First-principles data

YAgOSe (space group R3̄m), (112̄0) surface, 7.9 Å slab by DFT (PBEsol) => calculated band gap 1.14 eV
Cu₂HgSiSSe₃ (space group Cm), (010) surface, 4.0 Å slab by DFT (r2SCAN) => calculated band gap 1.24 eV
Zr4Ru (space group P-1) by hybrid DFT (HSE06) => calculated band gap 0.00 eV
Ti₂CoIn (space group C2/m) by HSEsol => calculated band gap 0.00 eV
Au₅Ag₆Cu (space group Immm) by hybrid DFT (HSE06) => calculated band gap 0.00 eV
Ti₂NbB₄ (space group Immm), (010) surface, 8.1 Å slab by hybrid DFT (HSE06) => calculated band gap 0.00 eV
W3CoNiAl3 (space group P-62c) by SOGGA => calculated band gap 0.00 eV
ZrSnS4 (space group Pmn21) by hybrid DFT (HSE06) => calculated band gap 0.94 eV
Mg₃RuRh₂Sn₃ (space group P6̄2m), (101̄0) surface, 13.0 Å slab by DFT (r2SCAN) => calculated band gap 0.00 eV
BaCaSb (space group P4/nmm), (101) surface, 12.9 Å slab by DFT (PBEsol) => calculated band gap 0.00 eV
PdIn (space group P2₁3) by r2SCAN+D3(BJ)-ATM => calculated band gap 0.00 eV [measured: PdIn (B2, Pm-3m): band gap = 0 eV (a metal, no gap)]
Rh₂CoSe₆ (space group C2/m) by PBEsol+DMFT => calculated band gap 0.00 eV
Mo3Ir (space group Pm-3n) by DFT (PBEsol) => calculated band gap 0.00 eV [measured: band gap = 0 eV (a metal, no gap)]
CuAlGe (space group F4̄3m) by DFT (PBEsol) => calculated band gap 0.00 eV
Rb4SSe (space group R-3m), (11-20) surface, 8.3 Å film by TASK (remark: doubtful: the result may have an error that comes from the set-up or the analysis) => calculated band gap 3.05 eV
Mn₃Fe₄ (space group I4mm) by DFT (PBEsol) (remark: doubtful) => calculated band gap 0.00 eV
SrTaIr (space group P4/nmm), (100) surface, 4.5 Å slab by vdW-DF2 => calculated band gap 0.00 eV
Ca₂SCl₂ (space group R3̄m), two-dimensional crystal, 3 monolayers by r2SCAN+D3(BJ) => calculated band gap 4.16 eV
CaMg₂Ir (space group Cmcm) by hybrid DFT (HSE06) => calculated band gap 0.00 eV
K₂PuCl₆ (space group C2/m), (110) surface, 11.7 Å slab by DFT (PBEsol) => calculated band gap 0.40 eV
Pt4GaSn (space group P4/mmm), (101) surface, 3.4 Å film by hybrid DFT (HSE06) => calculated band gap 0.00 eV
Mg₈PdAu₂ (space group Immm), (001) surface, 12.5 Å slab by hybrid DFT (HSE06) => calculated band gap 0.00 eV
Hf2Ni2Zn3 (space group C2/m) by DFT (r2SCAN) => calculated band gap 0.00 eV
Ta₅Mo₃ (space group C2/m), (010) surface, 8.0 Å slab by r2SCAN+SOC => calculated band gap 0.00 eV